Calculated properties

Ni2Pt3Ru [Cmmm]
functional: r2SCAN meta-GGA
calculated VBM–CBM gap: 0.00 eV

Pd3SnTi [Cmcm]
functional: r2SCAN meta-GGA
calculated VBM–CBM gap: 0.00 eV

LiNaSe2Sn [C2/m]
functional: HSE06 hybrid DFT
calculated VBM–CBM gap: 1.81 eV

Na2S3Ti [C2/m]
functional: HSE06 hybrid DFT
calculated VBM–CBM gap: 2.06 eV

silver indium molybdate (AgInMo2O8) [P-3m1]
functional: HSE06 hybrid DFT
calculated VBM–CBM gap: 4.70 eV
experimental value: AgInMo2O8 (phase not stated): optical gap 2.25 eV (powder, nanostructure, hydrothermal nanosheets, UV-vis diffuse reflectance)

Zr2Co2Ag [P4/mbm]
functional: r2SCAN meta-GGA
calculated VBM–CBM gap: 0.00 eV

BaGa3Ge [I4mm]
functional: r2SCAN meta-GGA
calculated VBM–CBM gap: 0.00 eV

BaKO4Pu [I4mm]
functional: r2SCAN meta-GGA
calculated VBM–CBM gap: 0.83 eV

PuS4Sr2 [Pbam]
functional: HSE06 hybrid DFT
calculated VBM–CBM gap: 1.65 eV

Rb2Re3Se6 [C2/c]
functional: r2SCAN+rVV10
calculated VBM–CBM gap: 1.30 eV

CoMnO4 [C2/m]
functional: r2SCAN+U+rVV10
calculated VBM–CBM gap: 1.37 eV

B4CuLi6O10 [P-1]
functional: r2SCAN meta-GGA
calculated VBM–CBM gap: 1.64 eV